First-principles data

BaHfS3 [C2/m] was studied in r2SCAN+SOC, where its valence-band spin-splitting energy equals 0.00 meV, its spin-splitting coefficient α_VB equals 0.00 eV Å, its spin splitting of the conduction band equals 0.00 meV and its k-linear conduction-band spin-splitting coefficient equals 0.00 eV Å.
Within r2SCAN+SOC, Ag₄ZrSe₄ [I-42m] is found to have a valence-band spin-splitting energy of 67 meV, a spin-splitting coefficient α_VB of 0.78 eV Å and a spin splitting of the conduction band of 0.00 meV.
Within r2SCAN+SOC, TlBi4F13 [I-4] is found to have a valence-band spin-splitting energy of 0.00 meV and a spin splitting of the conduction band of 5 meV.
Within r2SCAN+SOC, Ca₂Mg(PO₄)₂·2H₂O [P-1] is found to have a valence-band spin-splitting energy of 0.00 meV, a spin-splitting coefficient α_VB of 0.00 eV Å, a spin splitting of the conduction band of 0.00 meV and a k-linear conduction-band spin-splitting coefficient of 0.00 eV Å.
Tl2Ga2Sb2O7 [P-3m1] was studied in r2SCAN+SOC, where its valence-band spin-splitting energy equals 0.00 meV, its spin-splitting coefficient α_VB equals 0.00 eV Å, its spin splitting of the conduction band equals 0.00 meV and its k-linear conduction-band spin-splitting coefficient equals 0.00 eV Å.
C₂₂H₂₈Cd₃N₂O₁₄P₂ [P-1] was studied in r2SCAN+SOC, where its valence-band spin-splitting energy equals 0.00 meV, its spin-splitting coefficient α_VB equals 0.00 eV Å, its spin splitting of the conduction band equals 0.00 meV and its k-linear conduction-band spin-splitting coefficient equals 0.00 eV Å.
Within r2SCAN+SOC, K₃RhO₃ [P-1] is found to have a valence-band spin-splitting energy of 0.00 meV, a spin-splitting coefficient α_VB of 0.00 eV Å, a spin splitting of the conduction band of 0.00 meV and a k-linear conduction-band spin-splitting coefficient of 0.00 eV Å.
NaTlSO₄ [P31c] was studied in r2SCAN+SOC, where its valence-band spin-splitting energy equals 1 meV, its spin splitting of the conduction band equals 0.00 meV and its k-linear conduction-band spin-splitting coefficient equals 0.07 eV Å.
Within r2SCAN+SOC, Cs₂Ni₂PtSe₄ [Fmmm] is found to have a valence-band spin-splitting energy of 0.00 meV, a spin-splitting coefficient α_VB of 0.00 eV Å, a spin splitting of the conduction band of 0.00 meV and a k-linear conduction-band spin-splitting coefficient of 0.00 eV Å.
Rb3ScCl6 [Fm-3m] was studied in r2SCAN+SOC, where its valence-band spin-splitting energy equals 0.00 meV, its spin-splitting coefficient α_VB equals 0.00 eV Å, its spin splitting of the conduction band equals 0.00 meV and its k-linear conduction-band spin-splitting coefficient equals 0.00 eV Å.
Within r2SCAN+SOC, K₂TiBr₄F₂ [C2/m] is found to have a valence-band spin-splitting energy of 0.00 meV, a spin-splitting coefficient α_VB of 0.00 eV Å, a spin splitting of the conduction band of 0.00 meV and a k-linear conduction-band spin-splitting coefficient of 0.00 eV Å.
Within r2SCAN+SOC, Sr₄Nb₂O₉ [P6₃/m] is found to have a valence-band spin-splitting energy of 0.00 meV, a spin-splitting coefficient α_VB of 0.00 eV Å, a spin splitting of the conduction band of 0.00 meV and a k-linear conduction-band spin-splitting coefficient of 0.00 eV Å.